Simulation summary

- rhombohedral Sb2Te3 [R-3m], Pd on Sb's site: DD-RSH-CAM minimum Pd–Te interatomic distance in charge state -1 2.68 Å, palladium displacement from the lattice site in the -1 charge state 0.22 Å, minimum Pd–Te interatomic distance in charge state -2 2.77 Å, palladium displacement from the lattice site in the -2 charge state 0.09 Å, minimum Pd–Te interatomic distance in charge state -3 2.64 Å, palladium displacement from the lattice site in the -3 charge state 1.66 Å